[r²SCAN with HSE06 band edges] trigonal Sr₃Ga₃SbSi₂O₁₄ [P321], V_Sr center: ZPL energy for electron capture by the -1 charge state = 3.51 eV, reorganisation energy λ for electron capture by a centre of charge -1 = 1.46 eV, average phonon energy for electron capture in charge state -1 = 55 meV, lower bound on the Huang–Rhys factor S for electron capture in charge state -1 = 26.4, classical activation energy for non-radiative electron capture by a centre of charge -1 = 0.72 eV, peak photon energy emitted if electron capture by the -1 charge state is radiative = 2.05 eV
[r²SCAN] tetragonal Er₅Au₂Sb(1 0 1) [I4/mcm], terminated by half a layer of Er, with Er and Au beneath: workfunction = 2.93 eV